compound	case	method	remark	result
N-doped amorphous In-Ga-O (one N_O, In:Ga = 2:1)	O site with In nearest neighbors at 2.14, 2.16, 2.20 and 2.38 Å before doping, E_C − E_F = 0, energies referred to ½N2 and ½O2	HISS	a learned potential made the glass; not checked against measurements, and a related check on crystals missed; a single hole may be bound too weakly; one site in one model	energy required to form the defect in charge state 0 4.80 eV
cyclic adsorbate cyclo[C(CCH2)CHCH(O)CHCHCH] on a Mo(111) slab	-	RPBE//rev-vdW-DF2	the same calculation in rev-vdW-DF2 missed its lab check	ΔE_f (vs. CH4(g), H2O(g), H2(g)) 9.50 eV
ruthenium complex Ru(cyclo-CCH2CH2CHCHCH2CH2CH)(CO)3 adsorbed on the (0001) face of Ru	-	rev-vdW-DF2	this method missed its lab check; a ligand is bound by another atom than usual	ΔE_f [Ru(s), CH4(g), H2O(g), H2(g) reference] 10.03 eV
SiClF2 surface species on tetragonal MoSi2(110) with Mo and Si in the outermost layer	-	RPBE//rev-vdW-DF2	the same calculation in rev-vdW-DF2 missed its lab check	E_f (vs. HF(g), SiH4(g), HCl(g), H2(g)) -3.59 eV
TiF on the N/Ti-terminated (100) surface of TiN	-	optB88-vdW//rev-vdW-DF2	the same calculation in rev-vdW-DF2 missed its lab check	energy of formation from Ti(s), HF(g) and H2(g) -0.73 eV
interstitial F in loosely packed, low-density amorphous InGaZnO4 (5.24 g/cm³)	fluoride site at q = -1, bond lengths F–Ga 1.85 Å and F–Zn 2.17 Å, E_F at the CBM, referenced to ½F2	r²SCAN	a learned potential made the glass; not checked against measurements; one site in one model	energy required to form the defect in charge state -1 -3.61 eV
F_O in amorphous In-Ga-Zn-O (In:Ga:Zn = 4:2:3)	Fermi energy at the conduction band edge, ½F2 and ½O2 reference states, O site formerly bound to Ga (1.80 Å), Zn (1.89 Å), In (2.14 Å)	HISS	a learned potential made the glass; not checked against measurements; one site in one model; the ion has left its site, so it's more like an interstitial near a neutral vacancy	energy required to form the defect in charge state -1 0.57 eV
interstitially incorporated N2 molecule in amorphous-phase Ga2O3	averaged over sites adjacent to voids, E_F at the CBM, relative to N2 gas	DD-PBE0	a learned potential made the glass; not checked against measurements; without dispersion	energy required to form the defect in charge state 0 1.08 eV
oxygen interstitial (O_i) in amorphous In-Ga oxide with In:Ga = 1:5	at a site where it rests at charge 0 as a peroxide ion, with O bonded to Ga at 1.94 Å, Ga at 1.95 Å, and O bonded to Ga at 1.94 Å, Fermi level at the conduction band minimum, against ½O2	HSE06 (relaxed in HSE06)	a learned potential made the glass; not checked against measurements, and a related check on crystals missed; one site in one model; includes a lasting rearrangement of the glass	energy required to form the defect in charge state -2 -1.41 eV
CH3CCHCCH2 adsorbed on Ni/Si-terminated NiSi(111)	-	optB88-vdW//rev-vdW-DF2	the same calculation in rev-vdW-DF2 missed its lab check	energy of formation from CH4(g) and H2(g) 4.02 eV
oxygen interstitial (O_i) in a-In-Ga-Zn-O with In:Ga:Zn = 2:1:2	at a site where it rests at charge 0 as a peroxide ion, with O bonded to Zn at 1.99 Å, Zn at 1.99 Å, and O bonded to Zn at 1.96 Å, In at 2.24 Å, Fermi level at the conduction band minimum, against ½O2	HSE06 (relaxed in HSE06)	a learned potential made the glass; not checked against measurements, and a related check on crystals missed; one site in one model; a lower form of another sort isn't counted; the glass itself moved as HSE06 relaxed it	energy required to form the defect in charge state -1 0.49 eV
CH2OH on the silicon-terminated (021) surface of C49-phase TiSi2 (lattice parameters a < c < b)	-	optB88-vdW//rev-vdW-DF2	the same calculation in rev-vdW-DF2 missed its lab check	ΔE_f (vs. CH4(g), H2O(g), H2(g)) 0.45 eV
interstitial O in amorphous In-Ga-Zn oxide (In:Ga:Zn = 3:1:1)	at a site where it rests at charge 0 as a peroxide ion, with O bonded to In at 2.11 Å, In at 2.11 Å, and O bonded to Zn at 2.06 Å, In at 2.15 Å, Fermi level at the conduction band minimum, against ½O2	HISS	a learned potential made the glass; not checked against measurements, and a related check on crystals missed; one site in one model	energy required to form the defect in charge state 0 0.58 eV; energy required to form the defect in charge state -2 -1.77 eV
atomic O adsorbed on Sc/Si-terminated ScSi(010) (axes c < a < b)	-	optB88-vdW//rev-vdW-DF2	the same calculation in rev-vdW-DF2 missed its lab check; the program warned about an electronic state	energy of formation from H2O(g) and H2(g) -1.75 eV
oxygen adatom on the (211) surface of iridium	-	rev-vdW-DF2	this method missed its lab check	energy of formation from H2O(g) and H2(g) -0.20 eV
CH3CCHC(CH2)O on the Al/Co-terminated (110) surface of CoAl	-	RPBE//rev-vdW-DF2	the same calculation in rev-vdW-DF2 missed its lab check	ΔE_f (vs. CH4(g), H2O(g), H2(g)) 6.55 eV